DFT results

At the rev-vdW-DF2 level, Zr_Mo in the outermost atomic layer of Mo(110) shows a height of Zr relative to the top atomic plane of the clean surface of 0.34 Å, a Zr off-centering distance of 0.34 Å, a nearest Zr–Mo separation of 2.83 Å, a Zr Bader charge of 0.95 e and a maximum host-atom displacement of 0.09 Å.